Simulation summary

Crystal & System & Functional & Remark & Lattice thermal conductivity κ_L at 300 K in the mass-only approximation for defect scattering [W m⁻¹ K⁻¹] \\
\hline
3C-SiC & Re_{C}, defect charge +1, 2S = 2, Re in a relaxed off-centre position, n_def = 1×10²⁰ cm⁻³, phonon-carrier scattering not included & r²SCAN + T-matrix and Boltzmann transport & this method missed its lab check on dopants that give free carriers; leaves out scattering by the defect's spin or reorientation & 168 \\